With PBE+D3, we obtain for BiAgF₄ (R3̄m) a lowest q = 0 optical phonon frequency ν_opt (minus sign if imaginary) of 54.28 cm-1. With r2SCAN+D3(BJ)-ATM, we obtain for a sheet of GaSe (+1.5% uniaxial strain in its plane, at right angles to a shortest lattice vector) a lowest q = 0 optical phonon frequency ν_opt (minus sign if imaginary) of 57.44 cm-1. With PET-OMat-S (machine-learned potential), we obtain for ordered SnS₀.₂Se₀.₄Te₀.₄ (Cm) a lowest q = 0 optical phonon frequency ν_opt (minus sign if imaginary) of 35.82 cm-1. Calculations on Ti2PtNiGe2 (P-4m2) with SevenNet-l3i5+D3(BJ) (machine-learned potential) yield a lowest q = 0 optical phonon frequency ν_opt (minus sign if imaginary) of 122.8 cm-1. With GGA-PBEsol, we obtain for zinc-blende BP (F-43m) (+2.25% biaxial strain in the (001) plane) a lowest q = 0 optical phonon frequency ν_opt (minus sign if imaginary) of 796.3 cm-1. With r2SCAN meta-GGA, we obtain for ordered AlP₀.₇₅As₀.₂₅ (Amm2) a lowest q = 0 optical phonon frequency ν_opt (minus sign if imaginary) of 92.90 cm-1, an ε∞ (isotropic average) of 7.534 and a direction-averaged n(0) of 2.745. Calculations on Cu₅Co₃ (P2/m) with SevenNet-0 (machine-learned potential) yield a lowest q = 0 optical phonon frequency ν_opt (minus sign if imaginary) of 71.49 cm-1. Calculations on NiW (P4/mmm) (+0.8% equibiaxial strain in (001)) with r2SCAN meta-GGA yield a lowest q = 0 optical phonon frequency ν_opt (minus sign if imaginary) of 171.5 cm-1. With MACE-MPA-0 (machine-learned potential), we obtain for AlSc₃O₆ (Cm) a lowest q = 0 optical phonon frequency ν_opt (minus sign if imaginary) of -59.16 cm-1. With GGA-PBE, we obtain for Na₂HCl (R3̄m) (+1% equibiaxial strain in (101̄0)) a lowest q = 0 optical phonon frequency ν_opt (minus sign if imaginary) of 117.3 cm-1, an ε∞ (isotropic average) of 2.756 and a direction-averaged n(0) of 1.660. With SevenNet-l3i5 (machine-learned potential), we obtain for Ni₂Co₃Si₁₀ (Immm) a lowest q = 0 optical phonon frequency ν_opt (minus sign if imaginary) of 78.00 cm-1. With GGA-PBE, we obtain for rhombohedral CsGeCl₃ a lowest q = 0 optical phonon frequency ν_opt (minus sign if imaginary) of 24.92 cm-1. With GGA-PBEsol, we obtain for Li4SrSe2I2 (P4/mmm) a lowest q = 0 optical phonon frequency ν_opt (minus sign if imaginary) of 23.17 cm-1, an ε∞ (isotropic average) of 4.097, a direction-averaged n(0) of 2.024 and a birefringence Δn (ne − no) of 0.042. With GGA-PBEsol, we obtain for BiAu₃ (Fm3̄m) a lowest q = 0 optical phonon frequency ν_opt (minus sign if imaginary) of 57.81 cm-1. Calculations on ordered Cd₀.₈Hg₀.₂Se (I4̄m2) with PBEsol+D3(BJ) yield a lowest q = 0 optical phonon frequency ν_opt (minus sign if imaginary) of 20.94 cm-1. Calculations on TiO₂ (Pnma) (+1.5% shear, axes [100] and [010]) with r2SCAN meta-GGA yield a lowest q = 0 optical phonon frequency ν_opt (minus sign if imaginary) of 30.22 cm-1, an ε∞ (isotropic average) of 3.998 and a direction-averaged n(0) of 2.000. In experiments on unstrained TiO2 (phase not stated), the refractive index is 2.584 (single crystal). In experiments on unstrained TiO2 (rutile, P42/mnm), the electronic permittivity is 7. Calculations on tetragonal LaC₂ (uniaxial [001] strain of -0.8%) with GGA-PBEsol yield a lowest q = 0 optical phonon frequency ν_opt (minus sign if imaginary) of 287.2 cm-1. With PET-OMat-S+D3(BJ) (machine-learned potential), we obtain for WSTe (R3m) (+1% equibiaxial strain in (0001)) a lowest q = 0 optical phonon frequency ν_opt (minus sign if imaginary) of 152.3 cm-1. With GGA-PBEsol, we obtain for ordered InAs₀.₅Sb₀.₅ (P3m1) a lowest q = 0 optical phonon frequency ν_opt (minus sign if imaginary) of 30.80 cm-1. With MACE-MPA-0 (machine-learned potential), we obtain for SnRuPb₂O₆ (P4/mmm) a lowest q = 0 optical phonon frequency ν_opt (minus sign if imaginary) of -88.20 cm-1. With PET-OMat-S (machine-learned potential), we obtain for MoCuN₂ (P6₃/mmc) a lowest q = 0 optical phonon frequency ν_opt (minus sign if imaginary) of -108.3 cm-1. With MACE-MPA-0 (machine-learned potential), we obtain for HfSiZr₂O₈ (I4̄2m) a lowest q = 0 optical phonon frequency ν_opt (minus sign if imaginary) of 112.9 cm-1. Calculations on InP (P6₃mc) (at the lattice parameters of InAs) with GGA-PBEsol yield a lowest q = 0 optical phonon frequency ν_opt (minus sign if imaginary) of 57.26 cm-1. Calculations on Sc3AlN4 (Pmmm) (-0.75% biaxial strain in the (100) plane) with r2SCAN meta-GGA yield a lowest q = 0 optical phonon frequency ν_opt (minus sign if imaginary) of 43.12 cm-1.